Computed values

crystal; symmetry; system; method; remark; result
V2Bi4O11; P-1, no. 2; magnesium-for-bismuth substitution (site 2 of 2), 1 in every 8 substituted; r2SCAN; -; "total magnetization of the cell 1 Bohr magnetons; largest single-site spin moment (m_max) 0.144 Bohr magnetons"
ordered In0.875Al0.125P; Fmm2, no. 42; neutral indium vacancy defect (site 2 of 3), 32-atom supercell, referenced to the pure elements; r2SCAN; doubtful; defect formation energy 4.8 eV
FeCuCa2O3Se; P4/nmm, no. 129; -; HSE06; doubtful: it includes the strain energy of another functional's geometry; E_f -2.0 eV per atom
ordered PtSe1.6Te0.4; P3m1, no. 156; -; OFR2; -; electronic density of states near the Fermi level (within about 0.4 eV) 0.326 states/eV per atom
Zn5MgO6; P-4m2, no. 115; gallium-for-zinc substitution (site 1 of 3), 1 in every 20 substituted; r2SCAN; -; "a 3.234 Å; lattice parameter c 13.61 Å; mean dopant–neighbour distance over the 4 closest atoms 1.880 Å; lattice volume change on a per-atom basis 0.535 %"
Cu4Pd3AgHf4; I4mm, no. 107; -; optB86b-vdW; doubtful: it includes the strain energy of another functional's geometry; excess enthalpy over a mechanical mixture of P4/mmm HfPdCu and P4/mmm HfAgCu -14.19 meV/atom
ordered Cs1.5K0.5AgSb0.5As0.5; Pm, no. 6; -; HSE06; -; K_0 16 GPa
ThSi2-type yttrium disilicide; I4_1/amd, no. 141; arsenic-for-silicon substitution, 1 in every 20 substituted; MS0; -; electronic density of states near the Fermi level (within about 0.4 eV) 0.413 states/eV per atom